Calculated properties

DFT-r2SCAN gives the niobium chromium fluoride NbCrF6 (P4/mmm) (using the NbMoF6 cell parameters) an average nearest-neighbor distance of 1.995 Å and a mean bond length between the Cr site and its 6 nearest neighbours of 2.075 Å.